Calculated properties

Calculations on thermal ALD cycle Pt(CH₂CHCH₂)₂/purge/O₂/purge/CH₃OH/purge for Pt growth on Pt(111) (doses: 10 Pa for 2 s then 100 Pa for 10 s then 100 Pa for 10 s, with 5 s purges) with a mean-field microkinetic model on RPBE//rev-vdW-DF2 (worse than guessing on published processes) (remark: this model missed its lab check; depends on steps whose barriers are unknown; the precursor already loosens a ligand as it lands; the model has no sink for the precursor's carbon, so any that stays limits growth; unlimited, CVD-like growth from an endless supply of gas, with solid C favoured) yield a net Pt growth per cycle at 200 °C of 0.51 atoms/nm², a net Pt growth per cycle at 300 °C of 6.3 atoms/nm² and a net Pt growth per cycle at 400 °C of 4.3 atoms/nm².